We ran HSE06 hybrid DFT on a gallium vacancy near the interface of SiO2 with the two polar faces of Al0.25Ga0.75N (5.8 Å into the Al0.25Ga0.75N from interface 1, the metal face, (0001), of Al0.25Ga0.75N against SiO2, at a site bonded to 4 N) (remark: one site in one model; the defect moves or rebonds away from this site; includes a wider rearrangement of the stack; not converged with the cell's size; an unsure charge correction; this method missed its lab check; includes rebonding) and found that its defect transition level above the valence band of Al0.25Ga0.75N for charge +4 → +3, without lattice relaxation after the transition is 1.05 eV, its Franck-Condon shift in the final state of the +4 → +3 charge transition is 0.77 eV, its defect transition level above the valence band of Al0.25Ga0.75N for charge +3 → +4, without lattice relaxation after the transition is -0.52 eV, its Franck-Condon shift in the final state of the +3 → +4 charge transition is 0.80 eV and its 1D configuration coordinate offset ΔQ, charge states +4/+3 is 15.8 amu^½ Å.